Simulation summary

According to HSE, orthorhombic SiBAsO6 in P2_12_12_1 has a computed electronic band gap of 6.75 eV.
At the a search for hops corrected in HSE06 (with a learned potential, which alone relaxed some or all structures) level, Li5ScF8 in P4332 (ion: Li, by: vacancy, directions: 3) shows a V_Li diffusion barrier E_mig for transport in all three directions at the HSE06 level of 0.21 eV.